Calculated properties

- V2CS2 in P-3m1, sheet, 1 layer: DFT (LDA) density of states within about 0.2 eV of the Fermi level 0.337 states/eV per atom
- WIr₈ in I4/mmm: DFT-PBEsol density of states within about 0.2 eV of the Fermi level 0.744 states/eV per atom, shear modulus (Hill average) 236.7 GPa, Young's modulus (Hill average) 588.1 GPa, elastic constant C11 718.0 GPa, elastic constant C12 155.1 GPa, elastic constant C13 263.4 GPa
- RbMgBO₃ in P2₁3: HSE12s calculated widest gap near the Fermi level 6.510 eV, calculated gap between filled and empty levels 6.510 eV
- BiIn₂SbTe₆ in Pm, freestanding sheet, 1-layer-thick film: HSE06+D3 cleavage energy 0.23 J/m2
- Ti₃Nb₂Al₂ in R3̄m: PET-OMat-S (machine-learned potential) formation energy -0.25 eV/atom
- La4Ag2As4SO in Cm: DFT-PBEsol formation energy -1.43 eV/atom
- perovskite YTiO₃ in Pnma, Mo_Ti center, site fraction 1/8: PBE0-1/3 (remark: doubtful: differences from other cells or methods may come from unequal k-meshes, smearings or other settings) largest spin moment on one atom 1.899 μB
- NaO₄I in C2/c: DFT-PBEsol (remark: doubtful: it relaxed to a cell whose proportions differ from the given one's by over 8%) calculated band gap 1.82 eV
- Cd3Hg2S3Se2 in C2, (100) surface, 4.7 Å film: DFT-HSE06 mean distance to the nearest neighbour 2.400 Å, distance between the film's outermost nuclei 3.984 Å, shortest distance between two atoms 2.344 Å
- Mn2AlSi in P4/mmm, (110) surface, 8.1 Å film: PBEsol+DMFT largest lasting moment of a d shell in the paramagnet 2.620 μB, largest instantaneous moment of a d shell 3.009 μB
- ZrAuGaSn in Pmmm, Au_Zr[0] center, 32-atom cell, μi = μi(pure element): DFT-PBEsol formation energy 2.50 eV
- Ni₃In in Pm3̄m: DFT-r2SCAN density of states within about 0.4 eV of the Fermi level 0.725 states/eV per atom, spin polarisation near the Fermi level -53.18 %, largest spin moment on one atom 0.354 μB